Calculated properties

We ran GFN1-xTB (tight binding) on cubic InB₃P₄ [P4̄3m] and found that its mean atomic volume is 15.6 A^3/atom. When hexagonal V₂WMoS₈ [P6̄m2] (-2% biaxial strain in the (0001) plane) is calculated with PBE+D3(BJ), the out-of-plane strain normal to (0001) is 0.730 %. When a sheet of GeS (+2.4% uniaxial strain in its plane, at right angles to a shortest lattice vector) is calculated with LDA, the conduction band minimum below the vacuum level is 3.61 eV. We ran r²SCAN on olivine iron phosphate [Pnma] (remark: not the ground state) and found that its magnetic moment is 0.83 Bohr magnetons per atom. When rhombohedral Au₄Cu [R3̄m] is calculated with RPBE, the density of electronic states g(E) within roughly 0.2 eV on either side of the Fermi level is 0.298 states/eV per atom. We ran LDA on Re2SSe2Te [P3m1] and found that its formation enthalpy is -0.12 eV/atom. We ran rev-vdW-DF2 on ZrHfMoSi6 [P2] (remark: doubtful: it includes the strain energy of another functional's geometry) and found that its formation enthalpy is -0.48 eV/atom. We ran r²SCAN on tetragonal Zn₃S₂Se [I4̄m2] (-0.5% biaxial strain in the (001) plane) and found that its mean atomic volume is 20.5 A^3/atom. When hexagonal MoCo₉ [P6̄m2] (+1.6% biaxial strain in the (0001) plane) is calculated with GGA-PBEsol, the density of electronic states g(E) within roughly 0.2 eV on either side of the Fermi level is 0.956 states/eV per atom, the spin polarisation in the vicinity of the Fermi level is -42.16 %, the largest atomic spin magnetic moment is 1.693 μB, the energy relative to the unstrained structure is 7.616 meV/atom and the avg. in-plane stress (+ = tension) is 6.997 GPa. When rhombohedral ordered In₀.₄Ga₀.₆As [R3m] (-1% biaxial strain in the (0001) plane) is calculated with GGA-PBE, the mean atomic volume is 25.7 A^3/atom. We ran GGA-PBE on cubic PtCu₂Ti [F4̄3m] and found that its mean atomic volume is 14.1 A^3/atom. When monoclinic Ag₂Bi₂S₃Te₃ [Cm] is calculated with GGA-PBEsol, the density of electronic states g(E) within roughly 0.2 eV on either side of the Fermi level is 0.269 states/eV per atom.